First-principles data

Ba₃IrO₆ [C2/m, No. 12] by r2SCAN => average volume per atom 16.8 A^3/atom
Fe₃IrP₈ [P2/m, No. 10] by r2SCAN => average volume per atom 13.3 A^3/atom